| Crystal | Space group | System | Functional | Remark | ΔE‡(CH₄* dissociation, MLIP//MLIP) [eV] | Transition-state energy for CH₄ dissociation (MLIP energies and geometries) [eV] |
|---|---|---|---|---|---|---|
| intermetallic Ti₅Re₃Ru | I4mm, no. 107 | (110) slab | PET-MAD, on structures that it relaxed and DFT didn't | on (110), next to Re and Ti | 0.23 | -0.06 |